formula  space group  case  method  remark  result  measured
PdPt₆Ca₃B₂  C2/m  -  GGA-PBEsol  -  density of states within about 0.4 eV of the Fermi level 0.265 states/eV per atom  -
Bi₂CuFeO₆  R3  -  LDA+U  not the ground state; doubtful  largest spin moment on one atom 3.914 μB  -
IrAsTe  Pmn2₁  neutral iridium-on-tellurium antisite defect (Ir(Te)), 24-atom host supercell  r²SCAN  -  mean outward shift of the defect site's first shell of neighbours -0.103 Å; largest shift of a host atom 0.202 Å  -
SnGeSi₁₀  P3m1  indium substitutional on tin (In(Sn)), substituted fraction x = 1/4  WC  doubtful: it includes the strain energy of another functional's geometry  substitution energy 0.2 eV  -
W₄Ti₃  R-3m  -  GGA-PBEsol  -  lowest optical phonon at the zone centre (negative if imaginary) 119.0 cm⁻¹  -
NiIrY₂  Fm-3m  neutral iridium vacancy defect (Vac(Ir)), 32-atom host supercell  HSE  -  density of states within about 0.4 eV of the Fermi level 0.446 states/eV per atom  -
Pd3In  Pm-3m  Be substituting for Pd, 1 in 24  r2SCAN+SOC  -  density of states within about 0.4 eV of the Fermi level 0.530 states/eV per atom  -
Zr₈C₄O₃  C2/m  neutral carbon vacancy defect (Vac(C)) (site 1 of 3), 30-atom host supercell  r²SCAN  -  density of states within about 0.4 eV of the Fermi level 0.417 states/eV per atom  -
Li2FeAlO4  Pmn21  -  WC  -  largest spin moment on one atom 3.560 μB  -
wurtzite gallium(III) phosphide (11-20) surface  P6₃mc  film 7.7 angstroms in thickness  rVV10  doubtful: it includes the strain energy of another functional's geometry  surface energy 0.8 J/m²  GaP (zinc-blende, F-43m): surface energy 1.9 J/m² ((110) face)
CuGa5  I4/mcm  neutral Ga vacancy (10-fold site), 24-atom cell  WC  doubtful  density of states within about 0.4 eV of the Fermi level 0.281 states/eV per atom  -
Ge₂SnTe₄ (110) surface  C2/m  film 3.9 angstroms in thickness  MS1  doubtful: it includes the strain energy of another functional's geometry  surface energy 0.2 J/m²  -